Within scalar-relativistic r²SCAN, an isolated neutral Re–Tl atom pair (lowest electronic state found, spin-unrestricted) is found to have a net number of unpaired spins (1 Å apart) of 2, a net number of unpaired spins (1.1 Å apart) of 2, a net number of unpaired spins (1.2 Å apart) of 2, a net number of unpaired spins (1.3 Å apart) of 2, a net number of unpaired spins (1.5 Å apart) of 2 and a net number of unpaired spins (2 Å apart) of 4. Within scalar-relativistic CCSD(T), an isolated neutral Lu–Re atom pair (lowest electronic state found, spin-unrestricted) (remark: unlike r2SCAN's) is found to have a net number of unpaired spins (0.4 Å apart) of 0.00. an isolated neutral La–Re atom pair (lowest electronic state found, spin-unrestricted) was studied in scalar-relativistic r²SCAN, where its net number of unpaired spins (0.4 Å apart) equals 2, its net number of unpaired spins (0.45 Å apart) equals 2, its net number of unpaired spins (0.5 Å apart) equals 2, its net number of unpaired spins (0.9 Å apart) equals 2, its net number of unpaired spins (1 Å apart) equals 0.00 and its net number of unpaired spins (1.1 Å apart) equals 0.00. a single gas-phase pair of neutral Lu atoms (lowest electronic state found, spin-unrestricted) was studied in scalar-relativistic r²SCAN, where its net number of unpaired spins (0.9 Å apart) equals 0.00, its net number of unpaired spins (1 Å apart) equals 0.00, its net number of unpaired spins (1.1 Å apart) equals 0.00, its net number of unpaired spins (1.2 Å apart) equals 2, its net number of unpaired spins (1.3 Å apart) equals 4 and its net number of unpaired spins (1.4 Å apart) equals 4. an isolated neutral Hf–Tl atom pair (lowest electronic state found, spin-unrestricted) was studied in scalar-relativistic r²SCAN (remark: spin-contaminated, so the true ground state's may differ), where its net number of unpaired spins (1.8 Å apart) equals 1, its net number of unpaired spins (2 Å apart) equals 1, its net number of unpaired spins (2.2 Å apart) equals 1 and its net number of unpaired spins (2.4 Å apart) equals 3.